DFT results

According to DFT (r2SCAN), RhPt6Ag (P4/mmm) has a mean Bader basin volume V_Bader of Rh of 13.3 Å3, a mean Bader basin volume V_Bader of Pt of 16.0 Å3 and a mean Bader basin volume V_Bader of Ag of 13.4 Å3.

According to DFT (r2SCAN), YTaO2(TeO3)2 (Cmce) has a mean Bader basin volume V_Bader of Y of 12.0 Å3, a mean Bader basin volume V_Bader of Ta of 9.2 Å3, a mean Bader basin volume V_Bader of Te of 17.4 Å3 and a mean Bader basin volume V_Bader of O of 13.8 Å3.

According to DFT (r2SCAN), α-LiAlH4 (P21/c) has a mean Bader basin volume V_Bader of Li of 3.8 Å3, a mean Bader basin volume V_Bader of Al of 5.8 Å3 and a mean Bader basin volume V_Bader of H of 14.4 Å3.

According to DFT (r2SCAN), In2Ti3Se6 (P-1) has a mean Bader basin volume V_Bader of In of 26.9 Å3, a mean Bader basin volume V_Bader of Ti of 10.3 Å3 and a mean Bader basin volume V_Bader of Se of 30.0 Å3.

According to r²SCAN+U, Sr3Co2IrO9 (C2) has a mean Bader basin volume V_Bader of Sr of 15.7 Å3, a mean Bader basin volume V_Bader of Co of 7.3 Å3, a mean Bader basin volume V_Bader of Ir of 10.2 Å3 and a mean Bader basin volume V_Bader of O of 12.1 Å3.

At the DFT (r2SCAN) level, YMg3Au4 (P4/mmm) shows a mean Bader basin volume V_Bader of Y of 14.4 Å3, a mean Bader basin volume V_Bader of Mg of 6.1 Å3 and a mean Bader basin volume V_Bader of Au of 30.1 Å3.

According to DFT (r2SCAN), ScPt2Ge (P63/mmc) has a mean Bader basin volume V_Bader of Sc of 10.3 Å3, a mean Bader basin volume V_Bader of Pt of 21.5 Å3 and a mean Bader basin volume V_Bader of Ge of 14.8 Å3.

According to r²SCAN+U+rVV10, CrBrCl2 (C2/m) has a mean Bader basin volume V_Bader of Cr of 9.4 Å3, a mean Bader basin volume V_Bader of Br of 31.9 Å3 and a mean Bader basin volume V_Bader of Cl of 26.8 Å3.

According to DFT (r2SCAN), Tl2CuMnS4 (Fddd) has a mean Bader basin volume V_Bader of Tl of 30.1 Å3, a mean Bader basin volume V_Bader of Cu of 13.1 Å3, a mean Bader basin volume V_Bader of Mn of 10.0 Å3 and a mean Bader basin volume V_Bader of S of 27.7 Å3.

At the DFT (r2SCAN) level, Sc3CoBi (P21/m) shows a mean Bader basin volume V_Bader of Sc of 14.0 Å3, a mean Bader basin volume V_Bader of Co of 23.5 Å3 and a mean Bader basin volume V_Bader of Bi of 43.5 Å3.

According to DFT (r2SCAN), Cu7S4 (Pnma) has a mean Bader basin volume V_Bader of Cu of 12.5 Å3 and a mean Bader basin volume V_Bader of S of 19.8 Å3.

According to r²SCAN+rVV10, WSeS (P-6m2) has a mean Bader basin volume V_Bader of W of 13.4 Å3, a mean Bader basin volume V_Bader of Se of 23.1 Å3 and a mean Bader basin volume V_Bader of S of 21.4 Å3.